F-terminated monoclinic HfO2(001) (7.6 bridging F/nm²), O atom (bonded to H and O, and to Hf of the surface; donating an H bond to F, donating an H bond to O; one of 2 alike) of intact adsorbed H2O2, coverage 0.95 per nm² / PBEsol ΔSCF on r2SCAN+rVV10 geometries (remark: its lab check passed, but had no case like this; one of several forms of this termination; the surface is metastable, as it has a lower form; less sure, as electrons probably drifted into a level that the hole pulls down) / binding energy Eb of the oxygen 1s level with respect to the vacuum level of the surface without adsorbates (calibrated to one measured line) 540.28 eV / ΔBE(O 1s) vs. the substrate peak 3.77 eV